Task: estimate the r2SCAN meta-GGA result for Sn₂CN₄ in No. 41 (uniaxial strain ε = -1.2% along [001]).
Answer: static dielectric constant κ 10

Q: What does MN15-L give for Mn₃Si (trimanganese silicide) in No. 225 (uniaxial strain ε = -3.6% along [001])?
A: The calculated band gap is 0.0 eV.
Experiment gives unstrained Mn3Si (Fm-3m) a band gap of 0 eV (metallic, no gap).

Q: What does GGA-PBEsol give for AlIn₃Se₆ in No. 146?
A: The DOS near EF (about ±0.2 eV) is 0.116 states/eV per atom.

Q: What does GGA-PBEsol give for CdZn₂BeSeTe₃ in No. 6?
A: The compression modulus is 53 GPa.

Task: estimate the r2SCAN meta-GGA result for Ga₄Ni₃CoGe₄ in No. 121 (uniaxial strain ε = -3.6% along [110]).
Answer: mean transverse normal strain 0.983 %

Q: What does r2SCAN meta-GGA give for stannite CuZn2GaSe4 in I-42m (remark: without LO-TO splitting)?
A: The highest-frequency Γ mode without LO–TO splitting is 242 cm-1.

Q: What does GGA-PBEsol give for BiTeF in P63mc?
A: The volume per atom is 27 Å³ per atom.

Task: estimate the optB88-vdW result for ScAcSeO₆ in No. 149.
Answer: volume per atom 14 Å³ per atom